Calculated properties

## NiV6Te6 in P-62m
r2SCAN+rVV10 results
volume per atom: 20.8 Å³ per atom

## SrAgNbO₄ in #63
DFT-r2SCAN results
volume per atom: 16.4 Å³ per atom

## CoNb₂N₃ in #193
DFT-r2SCAN results
highest magnetic moment on any atom: 2.15 Bohr magnetons
J_s: 0.00 T
magnitude of the spin polarisation P at the Fermi energy: 0.00 %
energy advantage of parallel spin alignment over the best alternative arrangement: -34 meV per magnetic atom

## Hf2NbO6 in P21/c
DFT-r2SCAN results
volume per atom: 11.6 Å³ per atom

## rock-salt ScAs
DFT-r2SCAN results
D_calc: 4.85 g/cm^3
E_hull (compound itself excluded from the hull): -408 meV atom⁻¹
atomization energy per atom: 5.04 eV/atom
DOS at E_F: 0.11 per eV per atom
lab value: cohesive energy = 945 kJ/mol (heats of formation)

## Ir₂PdGe in #11
DFT-r2SCAN results
heat of formation: -0.19 eV/atom

## Cu₂WO₆ in #2
DFT-r2SCAN results
volume per atom: 12.0 Å³ per atom

## NaCoH₄ in #123
DFT-HSE06 results
calculated minimum direct energy gap: 0.49 eV

## Cs4Cu5ZnHf2F24 in C2/m
r2SCAN+U results
remark: the magnetic order is undecided
highest magnetic moment on any atom: 0.80 Bohr magnetons
J_s: 0.02 T
energy advantage of parallel spin alignment over the best alternative arrangement: -23 meV per magnetic atom

## KLiMgTe₂ in #119
r2SCAN+rVV10 results
D_calc: 3.56 g/cm^3
E_hull (compound itself excluded from the hull): -20 meV atom⁻¹
atomization energy per atom: 3.07 eV/atom

## Zr₄Mn₇Be in #164
DFT-r2SCAN results
D_calc: 6.50 g/cm^3
E_hull (compound itself excluded from the hull): 43 meV atom⁻¹
atomization energy per atom: 4.23 eV/atom
DOS at E_F: 0.73 per eV per atom

## Cu₂Ru₂O₅ in #2
DFT-r2SCAN results
D_calc: 6.95 g/cm^3
atomization energy per atom: 4.76 eV/atom
DOS at E_F: 0.313 per eV per atom